First-principles data

r2SCAN run on melt-quenched amorphous InGaZnO4 (quench rate 270 K/ps), Ga atom (bonded to 4 O; 3.52 Å from the defect) at an O vacancy holding one H (charge +1; as H on metal; the missing O was bonded to 1 In and 2 Ga; nearest metals Ga at 1.8 Å, Ga at 2.0 Å, In at 2.5 Å, In at 3.2 Å and Zn at 3.2 Å) (remark: not checked against measurements; a learned potential made the glass; includes a lasting rearrangement of the glass; without the cell's charged background, about 0.2 eV higher per unit of positive charge; with the core hole its sign may differ) finished: Ga 1s XPS binding energy shift (initial-state approximation) referenced to the mean of all Ga sites in the defect-free film = 0.31 eV, initial-state contribution to the Ga 1s binding energy shift, referenced to the same atom with no defect present = -0.02 eV